Calculated properties

formula	space group	case	method	remark	result
HfO$_{2}$ (hafnium oxide)	Pca2$_{1}$	Co diffusing interstitially, path: the lowest for long-range travel along one line, charge 0	r²SCAN	the supercell may bias an open shell's anisotropy; not checked against measurements	ΔP$_{min}$, lowest principal value of the transition-state elastic dipole tensor less the orientational average of the ground-state one (P > 0 for expansion) -0.3 eV; middle principal value of the elastic dipole difference between the transition state and the orientational average of the ground state, positive for expansion 5.9 eV; highest principal value of the activation elastic dipole tensor (saddle point minus orientation-averaged ground state, positive for expansion) 14.8 eV
α-quartz SiO2	P3221	Ge on Si's site next to N on O's site, in its lowest form at each charge	HSE	the supercell may bias an open shell's anisotropy; not checked against measurements	E$_{f}$(strained) − E$_{f}$(unstrained) for q = +1 at E$_{F}$ = E$_{VBM}$, hydrostatic ΔV/V$_{0}$ = -1.5% 14 meV; E$_{f}$(strained) − E$_{f}$(unstrained) for q = +1 at E$_{F}$ = E$_{VBM}$, hydrostatic ΔV/V$_{0}$ = +1.5% -9 meV; formation energy at -2% (001) biaxial strain relative to the unstrained crystal, charge state +1, Fermi level at the valence band maximum 11 meV; formation energy at +2% (001) biaxial strain relative to the unstrained crystal, charge state +1, Fermi level at the valence band maximum 6 meV; E$_{form}$(ε = -1%) − E$_{form}$(ε = 0), uniaxial σ ∥ [100], q = +1, E$_{F}$ = E$_{V}$, lowest-energy orientation -7 meV; E$_{form}$(ε = +1%) − E$_{form}$(ε = 0), uniaxial σ ∥ [100], q = +1, E$_{F}$ = E$_{V}$, lowest-energy orientation -6 meV